With DFT-HSE06, we obtain for a Nb_C center in diamond (C) (charge 0, spin 1/2, about D2d symmetry, nucleus: Nb with 12 C at 1.89 to 2.59 Å, part of the defect and with the most spin) (remark: transition-metal guests' couplings missed their lab check; much of the isotropic part may be the PAW potential's error; the PAW potential put a test molecule's isotropic part far off; the orbital term is left out, and may be large) a principal ⁹³Nb hyperfine value (smallest in size) of -23.5 MHz, a principal ⁹³Nb hyperfine value (middle in size) of -23.5 MHz, a principal ⁹³Nb hyperfine value (largest in size) of -259 MHz and a core-polarization part of the isotropic ⁹³Nb hyperfine coupling of -35.9 MHz.